Calculations on the initial uptake of bis(cyclopentadienyl)ruthenium with no inhibitor on bare Ru(0001) versus methylated amorphous SiO₂ (a model of SiOCH), with 2.8 Si-CH₃ and 1.4 OH per nm² (10 Pa precursor partial pressure) with transition-state theory on r²SCAN+rVV10 (no better than guessing on published processes) (remark: this method missed its lab check on sticking probabilities; first steps on ideal surfaces, not a film's selectivity; one patch of a glass that a learned potential made; the slab may have a lower form; this approach missed its lab check on selectivity; uptake on Ru(0001) may be too high; uptake on SiOCH may be too low) yield a log10(R_Ru(0001)/R_SiOCH) for uptake at 150 °C of 23.9, a log10(R_Ru(0001)/R_SiOCH) for uptake at 250 °C of 19.2 and a log10(R_Ru(0001)/R_SiOCH) for uptake at 350 °C of 16.1.